Computed values

[PBE0-D3(BJ)//ωB97X-D3(BJ)] dissociation of gaseous Mo(CO)4(PF3) into Mo(CO)3(PF3) and CO (remark: not checked against measurements): BDE(0 K) = 1.74 eV
[r2SCAN on r2SCAN+rVV10 geometries] amorphous Si4O5N2 network, one Ar atom, most favorable site in one cell, center to nearest glass atom 2.71 Å before insertion, shortest contact after insertion 2.85 Å for Ar–O (remark: not checked against measurements; a learned potential made the glass): solution energy (relative to the free gas, negative if bound) = 0.22 eV